Compound	Symmetry	Theory	Result	experimental value
LiRhBeAl	F-43m	PBE	density ρ 4.97 g/cm3; decomposition energy (negative if stable) 90 meV per atom; cohesive energy per atom 4.11 eV per atom; density of states at the Fermi energy 0.36 per eV per atom	-
BrF5	I4	r2SCAN	density ρ 3.21 g/cm3; cohesive energy per atom 1.94 eV per atom	BrF5 (solid): density = 3.09 g/cm³ (212 K, solid at melting point)
Zr3Se4	Cmmm	PBEsol	density ρ 6.51 g/cm3; density of states at the Fermi energy 0.50 per eV per atom	-
LuPt2Si2	I4/mmm	r2SCAN	density ρ 12.34 g/cm3; decomposition energy (negative if stable) 62 meV per atom; cohesive energy per atom 6.02 eV per atom; density of states at the Fermi energy 0.52 per eV per atom	-
KCuIn2S4	I-4	r2SCAN	density ρ 3.75 g/cm3	-
Pb3InS3Br	P3m1	r2SCAN	density ρ 6.51 g/cm3; decomposition energy (negative if stable) 41 meV per atom; cohesive energy per atom 3.30 eV per atom	-
Cs2NaInF6	Fm-3m	r2SCAN	density ρ 4.90 g/cm3; decomposition energy (negative if stable) -42 meV per atom; cohesive energy per atom 4.03 eV per atom	density = 4.87 g/cm³ (K2NaCrF6 type, X-ray density)
Ba2Ca2P2O	I4/mmm	r²SCAN+rVV10	density ρ 4.04 g/cm3; decomposition energy (negative if stable) -67 meV per atom; cohesive energy per atom 4.63 eV per atom	-
CuAlBr4	P-42c	r²SCAN+rVV10	density ρ 4.08 g/cm3; decomposition energy (negative if stable) -13 meV per atom; cohesive energy per atom 3.26 eV per atom	-
Bi4O7	P212121	r²SCAN+rVV10	density ρ 9.42 g/cm3; decomposition energy (negative if stable) 13 meV per atom; cohesive energy per atom 3.99 eV per atom	-
SnI2	C2/m	optB86b-vdW	density ρ 5.01 g/cm3; decomposition energy (negative if stable) 22 meV per atom	density = 5285 kg/m³ (monoclinic, 298 K)
Ca2InS3	I4/mmm	r²SCAN+rVV10	density ρ 3.55 g/cm3; decomposition energy (negative if stable) 70 meV per atom; cohesive energy per atom 4.54 eV per atom; density of states at the Fermi energy 0.13 per eV per atom	-